Calculated properties

Formula	Space group	System	Functional	Ionization energy [eV]
C6 Cs2 Hg1 N6 Ru1	Fm-3m	(1 1 1)-oriented surface	r2SCAN	5.39
Cs1 F3 Tl1	Fm-3m	(1 1 1)-oriented surface	r²SCAN+rVV10	5.24
B1 Be2 N4 P1	I-42m	(1 0 2)-oriented surface	r2SCAN	5.70
Na3VO4 (trisodium vanadate)	P-1	(1 0 1)-oriented surface	r2SCAN	5.15
Au3 Li1 O15 Sr10	Cm	(0 1 0)-oriented surface	r²SCAN+rVV10	3.63
Cu1 N4 O12 Pd1	P21	(1 0 0)-oriented surface	r²SCAN+U+rVV10	6.79
In1 La2 O5 Rb1	Pnma	(1 0 0)-oriented surface	r2SCAN	4.83
As2 Se7 Sr10	P21/c	(1 0 -1)-oriented surface	r2SCAN	3.54
As4 Cu4 S3 Se1 Si4	R3m	(11-20)-oriented surface	r2SCAN	5.25
As2 O9 Sr5	P21	(1 0 0)-oriented surface	r2SCAN	3.67
PbBO3	R-3	(0001) surface	r2SCAN	5.40
RhF3 (rhodium(III) fluoride)	R-3c	(01-12)-oriented surface	r2SCAN	7.86